According to LAK + Boltzmann transport, Al-terminated θ-CuAl2(100) with 15.6 O atoms per nm², deposited at random and annealed (mean of 2 samples, cut with its top layer 1.09 Å above the next (Al) layer, 115 Å² surface cell) (remark: the same calculation in r2SCAN missed its lab check on pure metals; the bare face reconstructs in this cell) has a diffuseness 1 - p of electron scattering (share of drift momentum lost, 0 if specular) of 0.718, an added resistivity times thickness per surface of a thick film (averaged over current directions) of 10.67 μΩ cm nm, an added resistivity times thickness per surface of a thick film (current along [001]) of 9.78 μΩ cm nm and an added resistivity times thickness per surface of a thick film (current along [010]) of 11.57 μΩ cm nm.

According to rev-vdW-DF2, the step in which adsorbed Ru(CH2CHCHCH2) and adsorbed O react to give adsorbed Ru(CH2CHCHCH) and adsorbed OH on Ru(10-11) (remark: this method puts whole depositions too far uphill) has a reaction energy (each species adsorbed separately) of 0.22 eV.

At the HSE06 on r2SCAN geometries level, an O atom (bonded to 3 In; 3.06 Å from the defect) at an O vacancy (charge 0; the missing O was bonded to 1 In and 2 Ga; nearest metals Ga at 1.6 Å, Ga at 1.9 Å, In at 2.0 Å, Ga at 3.2 Å and In at 3.2 Å) in amorphous In-Ga oxide (In:Ga = 3:1) (remark: such values missed their lab check; a learned potential made the glass) shows a quadrupole coupling C_Q of ¹⁷O of 5.68 MHz.

According to LC-ωPBE-D3(BJ)/SMD//B3LYP-D4 with no outer waters, the aqueous conversion of [Al(C2H5O7P2)(OH)(H2O)3]⁻ (octahedral, singlet, ligand bound by 2 phosphoryl O, protonated at alcohol O and phosphoryl O) to [Al(C2H5O7P2)(OH)(H2O)2]⁻ (trigonal bipyramidal, singlet, ligand bound by 2 phosphoryl O, protonated at alcohol O and phosphoryl O) (balanced by liquid water; ligand, in any protonation state: 1-hydroxyethane-1,1-diphosphonate) (remark: not checked against measurements) has a standard Gibbs energy change at 25 °C of 0.3 kJ/mol.

According to PBEsol on r2SCAN+rVV10 geometries, TiO2 in the rutile structure with Al on 2 of the Ti sites and 1 O site left vacant in 8 formula units (lowest arrangement found, (101) film strained 50% of the way to the lattice of SnO2, space group P1, the ideal rutile cell's axes) (remark: not checked against measurements) has a mean Born effective charge of Al along a of 3.43 e, a mean Born effective charge of Al along b of 3.47 e, a mean Born effective charge of Al along c of 3.55 e, a mean Born effective charge of Ti along a of 4.92 e, a mean Born effective charge of Ti along b of 4.95 e and a mean Born effective charge of Ti along c of 6.33 e.

According to CCSD(T)//PBE0-D3(BJ), the gas-phase reaction InH3 + H2S → InH2(SH) + H2 (remark: not checked against measurements; the barrier from the reactants' complex may be much higher) has an activation enthalpy at 298 K (one step, from separated reactants) of 36.8 kJ/mol.

According to ωB97M-V//r2SCAN+rVV10, Zr(NEtMe)4 adsorbed on bare AlN(10-10) (coverage 0.59 per nm², intact) (remark: not checked against measurements; partly dissociated, with a bond stretched by over 18%) has an adsorption energy (negative if bound) of -6.27 eV.

At the DFT (r2SCAN) level, a Zn atom (bonded to 4 O; to 5 O without the defect; 3.99 Å from the defect) at an O vacancy (charge 0; the missing O was bonded to 2 In and 1 Ga; nearest metals Ga at 1.6 Å, In at 1.7 Å, In at 2.2 Å, Zn at 2.7 Å and Ga at 2.7 Å) in amorphous InGaZnO_x (In/Ga/Zn molar ratio 1/3/2) (remark: such values missed their lab check; a learned potential made the glass) shows a quadrupole coupling C_Q of ⁶⁷Zn of -23.4 MHz and a field-gradient asymmetry η of 0.60.

According to hybrid DFT (HSE06), an O vacancy with added H near the interface of amorphous Al2O3 on amorphous In3GaZn2O8 (1.3 Å into the amorphous Al2O3 from interface 1) (remark: one site in one model; a nearby site is lower; a lower state of another sort isn't counted; a lower structure may be missing; the passivant doesn't stay bonded at the defect; binding against interstitial H probably comes from the glass's unlike sites, not an attraction; includes a wider rearrangement of the stack; its depth differs with its charge; not checked against measurements) has a binding energy (positive if bound) relative to interstitial H 5.8 Å into the amorphous Al2O3 (Fermi level at mid-gap of amorphous In3GaZn2O8) of 1.22 eV.

At the DD-PBE0 level, interstitial As at the Σ5 (310)[001] symmetric tilt grain boundary in diamond-cubic Si (charge 0, one solute atom per 0.94 nm²) (remark: not checked against measurements) shows a segregation energy from an interstitial site in bulk Si (negative if bound) (most stable site) of -1.42 eV.

At the r2SCAN+rVV10 level, zinc blende Zn0.67Mg0.33O doped with Ga on 12.5% of cation sites, charge-compensated by cation vacancies on 6.25% of cation sites (stress-free, one quasi-random Zn23Mg16Ga6O48 cell) shows a volume per cation site of 23.35 Å³.

At the B2GP-PLYP-D3(BJ)//ωB97X-D3(BJ) level, the gas-phase DI channel e⁻ + AuF2 → 2e⁻ + AuF⁺ + F (remark: not checked against measurements; an electronic state is unsure) shows a thermochemical threshold energy at 0 K of 13.92 eV.